Simulation summary

crystal; case; theory; remark; work function Φ of the adsorbate/substrate system [eV]
adsorbate-free Mo (110) facet; reacted GeCl4 (split into Ge (on Mo) and 4 × Cl (on Mo)), coverage 0.89 per nm²; r2SCAN on r2SCAN+rVV10 geometries; other products may be lower; 4.58
bare W(110); intact adsorbed ZrCl4, coverage 0.88 per nm²; r2SCAN on r2SCAN+rVV10 geometries; partly dissociated, with a bond stretched by over 18%; 4.32